Compound & Symmetry & Case & Theory & Result \\
\hline
Y4RuCu3 & P4/mmm & - & PBEsol & density of states within about 0.2 eV of the Fermi level 0.654 states/eV per atom; shear modulus (Hill average) 39.40 GPa; Young's modulus (Hill average) 102.6 GPa; elastic constant C11 146.6 GPa; elastic constant C12 57.39 GPa; elastic constant C13 60.39 GPa \\
Al4N3P & P3m1 & at 3 GPa & r2SCAN+SOC & density of states within about 0.2 eV of the Fermi level 0.035 states/eV per atom \\
tetragonal Ga2TiZn & No. 123 & - & HSE06 & density of states within about 0.2 eV of the Fermi level 0.226 states/eV per atom; mean Fermi velocity 8.268 10⁵ m/s \\
tetragonal InMg2SnSr & No. 107 & +3.6% shear deformation between [110] and [001] & optB88-vdW & density of states within about 0.2 eV of the Fermi level 0.267 states/eV per atom; energy relative to the unstrained cell 3.242 meV/atom; shear stress 1.008 GPa \\
Zn2C & P-3m1 & - & r2SCAN-L & density of states within about 0.2 eV of the Fermi level 0.307 states/eV per atom; mean Fermi velocity 7.633 10⁵ m/s \\
hexagonal Al2NiRuTi2 & No. 187 & - & WC & density of states within about 0.2 eV of the Fermi level 0.772 states/eV per atom \\
rhombohedral NSnTi2 & No. 166 & lattice fixed to that of Ti2GeN & HSE06 & density of states within about 0.2 eV of the Fermi level 0.499 states/eV per atom; mean Fermi velocity 5.230 10⁵ m/s \\
rhombohedral CN3Zr4 & No. 166 & - & r2SCAN+SOC & density of states within about 0.2 eV of the Fermi level 0.296 states/eV per atom \\
rhombohedral In5N4 & No. 166 & - & LDA (VWN) & density of states within about 0.2 eV of the Fermi level 0.082 states/eV per atom \\
cubic AuHf2Pd & No. 225 & - & PBEsol+SOC & density of states within about 0.2 eV of the Fermi level 1.011 states/eV per atom \\
hexagonal NW2 & No. 194 & (10-10)-plane biaxial strain: +3% & r2SCAN+SOC & density of states within about 0.2 eV of the Fermi level 0.521 states/eV per atom; energy relative to the unstrained cell 39.50 meV/atom; mean in-plane stress, positive in tension 16.03 GPa \\
hexagonal ZnZr5 & No. 189 & +1.5% shear deformation between [1-100] and [11-20] & r2SCAN & density of states within about 0.2 eV of the Fermi level 0.848 states/eV per atom; energy relative to the unstrained cell 0.729 meV/atom; shear stress 0.707 GPa \\